Within PET-OMAD-S (machine-learned potential), La3In2Ge4 (space group #12) is found to have a shear modulus (Hill average) of 17.60 GPa, a Young's modulus (Hill average) of 48.23 GPa, a Poisson's ratio (Hill average) of 0.370, a longitudinal speed of sound in a polycrystal of 3.483 km/s, a transverse speed of sound in a polycrystal of 1.581 km/s and an elastic Debye temperature of 182.6 K.

Ga2Al2NP3 (space group #156) was studied in B3PW91, where its calculated band gap equals 1.32 eV.

Within BEEF-vdW, Mn5CoSi6 (space group Immm) (remark: not the ground state) is found to have a density of states within about 0.4 eV of the Fermi level of 0.723 states/eV per atom, a spin polarisation near the Fermi level of 1.79 % and a largest spin moment on one atom of 1.693 μB.

tricopper silicide (space group #225) was studied in hybrid DFT (HSE06), where its calculated band gap equals 0.00 eV.

Nb7Cr (space group I4/mmm) was studied in DFT-PBEsol, where its density of states within about 0.2 eV of the Fermi level equals 1.316 states/eV per atom.

Within WC, TaCoNi2 (space group #38) is found to have a density of states within about 0.2 eV of the Fermi level of 0.401 states/eV per atom.

K2ZrTaO6 (space group #225) (+2.25% biaxial strain in the (001) plane) was studied in DFT (r2SCAN), where its density of states within about 0.2 eV of the Fermi level equals 0.546 states/eV per atom, its energy relative to the unstrained cell equals 16.52 meV/atom and its mean in-plane stress, positive in tension equals 8.103 GPa.

Within DFT (LDA), HfTiNb2Si8 (space group P2) is found to have a calculated band gap of 0.00 eV.

Within DFT (r2SCAN), MoPt4 (space group #139) is found to have a volume of 15.2 Å³/atom.

Within DFT (r2SCAN), Ta5Mo3 (space group #123) is found to have a lattice constant a of 3.232 Å, a lattice constant c of 13.00 Å, a density of 14.58 g/cm³ and a mean distance to the nearest neighbour of 2.766 Å.

Within DFT (r2SCAN), Mn7Pd9 (space group I4/mmm) (at 3 GPa) (remark: not the ground state) is found to have a lattice constant a of 8.309 Å, a lattice constant c of 6.838 Å, a density of 9.444 g/cm³, a mean distance to the nearest neighbour of 2.639 Å, a shortest distance from Pd to its first shell of neighbours of 2.610 Å and a longest distance from Pd to its first shell of neighbours of 3.196 Å.

Within DFT (r2SCAN), Zr4InGaC2 (space group #166) is found to have a volume of 17.6 Å³/atom.

C4H10N4O2 (space group #2) (at 1 GPa) was studied in r²SCAN0 (remark: doubtful: the cells may differ in a second way, such as a distortion that only some of them made, so their differences needn't come from the stated change), where its calculated band gap equals 7.24 eV.

YInCl6 (space group #15) was studied in rev-vdW-DF2, where its formation energy equals -1.86 eV/atom.

Within GW (G0W0 from HSE06), magnesium boron nitride (space group #123) (+1.5% uniaxial strain along [001]) is found to have a calculated smallest direct gap of 2.435 eV.

C5H11NO2 (space group #14) was studied in r²SCAN+D3(BJ) (remark: doubtful), where its hole mass (harmonic mean over directions) equals 5.039 m_e.

Cs2Sr2PAs (space group #99) (-0.75% biaxial strain in the (001) plane) was studied in DFT (r2SCAN), where its energy relative to the unstrained cell equals 0.588 meV/atom and its mean in-plane stress, positive in tension equals -0.267 GPa.

Sc3GaAlSb5 (space group #44) was studied in hybrid DFT (HSE06), where its calculated band gap equals 1.25 eV.

Within DFT-PBEsol, Li14P2N6O3 (space group #147) (-2.4% biaxial strain in the (0001) plane) is found to have a mean electron effective mass of 0.70 m_e.

Ga4SSeTe4 (space group #160) (on the lattice of Sb4SSeTe4) was studied in r²SCAN+rVV10, where its mean distance to the nearest neighbour equals 2.779 Å and its mean distance from the Ga site to its 6 nearest neighbours equals 2.864 Å.

Na2LiCa6N3Se3 (space group #12) (-1.5% biaxial strain in the (100) plane) was studied in DFT (r2SCAN), where its energy relative to the unstrained cell equals 4.135 meV/atom and its mean in-plane stress, positive in tension equals -2.184 GPa.

Within DFT-PBEsol, FeCoSi (space group #62) (at 5 GPa) (remark: doubtful: the cells may be in different spin or electronic states, so their differences needn't come from the stated change) is found to have a change in volume of -3.243 %.

Ca4Au4AlCd (space group #47) was studied in PET-OMat-S (machine-learned potential), where its bulk modulus equals 56 GPa.

rock-salt GaTe (space group Fm-3m) (at 4 GPa) was studied in hybrid DFT (HSE06), where its calculated band gap equals 0.00 eV. Experimentally, GaTe (C2/m) at ambient pressure has a band gap of 1.66 eV (298 K).